Calculated properties

With B3LYP-D4/C-PCM, we obtain for the third transition state in the aqueous cleavage of the Si-O bond of Si(OH)3-OSi(CH3)3 (a cluster model of a silylated oxide or low-k film) by water (3 further explicit waters, in pure water, associative path; at this point: Si-O breaks) a length of the Si–O bond to the leaving group of 2.234 angstrom and an unsigned wavenumber of the imaginary mode of 135 cm-1.

Calculations on the second transition state in the aqueous cleavage of the Si-O bond of Si(CH3)F2-OSiH3 (a low-k organosilicate cluster model) by HF (3 further explicit waters, etchant at 1 mol/L, associative path; at this point: H transfer) with B3LYP-D4/C-PCM yield a length of the Si–O bond to the leaving group of 1.865 angstrom and an unsigned wavenumber of the imaginary mode of 530 cm-1.

With B3LYP-D4/C-PCM, we obtain for the second transition state for cleavage of the Si–O bond in the SiO2 cluster model Si(OSiH3)(OH)2-OH by H2F3⁻ in water (3 further explicit waters, etchant at 1 mol/L, associative path; at this point: Si-O breaks) a length of the Si–O bond to the leaving group of 2.259 angstrom and an unsigned wavenumber of the imaginary mode of 144 cm-1.

With B3LYP-D4/C-PCM, we obtain for the first transition state in the aqueous cleavage of the Si-O bond of Si(OH)3-OB(OH)2 (a cluster model of borosilicate glass) by H3PO4 with H3O⁺ (3 further explicit waters, etchant at 1 mol/L, its parts already together, associative path; at this point: Si-O forms) a length of the Si–O bond to the leaving group of 1.675 angstrom, an unsigned wavenumber of the imaginary mode of 133 cm-1, a length of the partially formed Si-O bond of 2.348 angstrom and an entering group–reaction centre–leaving group angle of 177 °.

Calculations on the third transition state in the aqueous cleavage of the Si-O bond of SiF3-OAl(OH)3⁻ (a cluster model of a silicate of Al) by H3PO4 (3 further explicit waters, etchant at 1 mol/L, associative path; at this point: Si-O forms) with B3LYP-D4/C-PCM yield a length of the Si–O bond to the leaving group of 1.723 angstrom, an unsigned wavenumber of the imaginary mode of 63 cm-1, a length of the partially formed Si-O bond of 3.180 angstrom and an entering group–reaction centre–leaving group angle of 74 °.

Calculations on transition state 2 of the aqueous-phase SiH2(GeH3)-OH + HF reaction (Si–O scission, cluster model of SiGe) (3 further explicit waters, etchant at 1 mol/L, associative path; at this point: 2 H transfers) with B3LYP-D4/C-PCM yield a length of the Si–O bond to the leaving group of 1.818 angstrom and an unsigned wavenumber of the imaginary mode of 393 cm-1.

Calculations on the first transition state in the aqueous cleavage of the Si-O bond of Si(CH2CH2CF3)(CH3)2-OSiH3 (a cluster model of a silylated oxide or low-k film) by F⁻ (3 further explicit waters, etchant at 1 mol/L, associative path; at this point: Si-F forms) with B3LYP-D4/C-PCM yield a length of the Si–O bond to the leaving group of 1.754 angstrom, an unsigned wavenumber of the imaginary mode of 107 cm-1, a length of the partially formed Si-F bond of 2.303 angstrom and an entering group–reaction centre–leaving group angle of 172 °.

With B3LYP-D4/C-PCM, we obtain for the third intermediate in the aqueous cleavage of the Si-O bond of SiF-O at a corner of the prism Si6O9, on the edge between its two triangles, whose other corners bear H (a cluster model of SiO2) by acid hydrolysis with H3O⁺ (3 further explicit waters, etchant at 1 mol/L, associative path; at this point: adduct) a length of the Si–O bond to the leaving group of 1.881 angstrom.

Calculations on the second intermediate of the Si(OSiH3)(OH)2–OSiH3 cluster (modelling SiO2) during hydrolytic cleavage of its Si–O bond in water (4 further explicit waters, in pure water, associative path; at this point: adduct) with B3LYP-D4/C-PCM yield a length of the Si–O bond to the leaving group of 1.803 angstrom.

Calculations on the first transition state in the aqueous cleavage of the Si-O bond of Si(OSiH3)F2-OSiH3 (a cluster model of SiO2) by OH⁻ (6 further explicit waters, etchant at 1 mol/L, associative path; at this point: Si-O forms and H transfer) with B3LYP-D4/C-PCM yield a length of the Si–O bond to the leaving group of 1.608 angstrom, an unsigned wavenumber of the imaginary mode of 120 cm-1, a length of the partially formed Si-O bond of 2.407 angstrom and an entering group–reaction centre–leaving group angle of 82 °.

Calculations on the intermediate in the aqueous cleavage of the Si-O bond of SiF3-OSiH3 (a cluster model of SiO2) by F⁻ (no further explicit waters, etchant at 1 mol/L, associative path; at this point: adduct) with B3LYP-D4/C-PCM yield a length of the Si–O bond to the leaving group of 1.653 angstrom.

Calculations on the first transition state in the aqueous cleavage of the Si-O bond of Si(OH)3-OGe(OH)3 (a cluster model of SiGe's oxide) by two HF (3 further explicit waters, etchant at 1 mol/L, its parts already together, associative path; at this point: Si-F forms) with B3LYP-D4/C-PCM yield a length of the Si–O bond to the leaving group of 1.637 angstrom, an unsigned wavenumber of the imaginary mode of 166 cm-1, a length of the partially formed Si-F bond of 2.147 angstrom and an entering group–reaction centre–leaving group angle of 86 °.